## surface reaction cyclo[CH₂CH₂CH₂CH₂CH₂CH₂CH₂CH](ads) → cyclo[CH₂CH₂CH₂CH₂CH₂CH₂CHCH](ads) + H(ads) on Ir(100)
rev-vdW-DF2 results
remark: this method missed its lab check
activation energy from the adsorbed reactant: 0.16 eV

## reaction Ru(Me-amd)2(CO)2* → Ru(Me-amd)(CO)2* + Me-amd* on Ru(10-15) precovered with 11.8 H per nm², 1.69 nm² cell, Me-amd: N,N'-dimethylacetamidinate
optB88-vdW//rev-vdW-DF2 results
remark: the same calculation in rev-vdW-DF2 missed its lab check on clean surfaces' barriers; an adsorbed state may be short-lived; the barrier may be far too high, as the path may not begin at the reactant's lowest pose; the saddle has no imaginary mode on a rigid slab
activation energy from the adsorbed reactant: 0.49 eV